According to HSE06, MoSi2-type Al2Fe has a computed band gap of 1.17 eV. At the mBEEF level, rhombohedral Ge7S5SeTe [R3m] shows a computed band gap of 0.44 eV. According to optB88-vdW, monoclinic MoS4Te [P2/m] ((100) in-plane biaxial strain of +2%) has a computed band gap of 0.00 eV. According to LDA, trigonal C6Si5Sn [P3m1] ((0001) in-plane biaxial strain of -1.6%) has a computed band gap of 0.58 eV. At the r2SCAN level, AlBN2 [R3m] (at 4.5 GPa) shows a computed band gap of 3.78 eV. At the r2SCANh level, MoCl3 [R-3c] shows a computed band gap of 2.40 eV. At the HISS level, monoclinic AlAsGa4In2Sb6 [Cm] shows a computed band gap of 1.05 eV. According to GW (G0W0 from r2SCAN), trigonal AlAs2Ga2P [P3m1] ((0001) in-plane biaxial strain of -0.75%) has a computed band gap of 1.87 eV. According to B3LYP+SOC, monoclinic B2MgS3Se [Cm] has a computed band gap of 3.26 eV. At the AM05 level, orthorhombic Hg4SSe3 [Amm2] ([010] axis strained uniaxially by -1.5%) shows a computed band gap of 0.00 eV. According to M06-HF, monoclinic Sb4Se3Te3 [Cm] has a computed band gap of 4.03 eV. Experiment gives Sb2Se1.5Te1.5 (alloy) an optical gap of 0.09 eV (optical properties). At the GW (G0W0 from HSE06) level, rhombohedral Al4Ba3O9 [R-3m] shows a computed band gap of 6.26 eV. At the DD-RSH-CAM level, orthorhombic Mg5SSe4 [Immm] shows a computed band gap of 3.07 eV. At the HSE06 level, orthorhombic CoCu4La2Ni5 [Cmmm] shows a computed band gap of 0.00 eV. At the HSE06 level, PtAg3 [Pm-3m] (at 2 GPa) shows a computed band gap of 0.00 eV. At the LDA level, tetragonal Al4Ir5Mo [P4/mmm] shows a computed band gap of 0.00 eV. At the HSE12 level, tetragonal AlIr2SiSr2 [P4mm] shows a computed band gap of 0.00 eV. According to WC, monoclinic F4SbTl [C2] ((001) in-plane biaxial strain of +2%) has a computed band gap of 4.24 eV. According to HISS, orthorhombic LaPt5 [Cmmm] has a computed band gap of 0.00 eV. When LaPt5 (CaCu5 type, P6/mmm) is measured, the band gap is 0 eV (a metal, no gap). At the r2SCAN+rVV10 level, rhombohedral Al5BiP3Sb [R3m] (under +5.4% shear between [1-100] and [0001]) shows a computed band gap of 0.00 eV. According to HSE06, triclinic ClLuMoO4 [P-1] has a computed band gap of 4.26 eV. At the HSE06 level, Mo3W3Pt2 [C2] shows a computed band gap of 0.00 eV. According to PBEsol+SOC, TiRuNiAl [F-43m] has a computed band gap of 0.00 eV. At the mBEEF level, rhombohedral Ba2Mg3Zn [R-3m] shows a computed band gap of 0.00 eV.